DFT results

[DFT-PBEsol] tetragonal HfO2 (remark: doubtful: it includes the strain energy of another functional's geometry): total energy with respect to the Pca21 structure = 26.67 meV per atom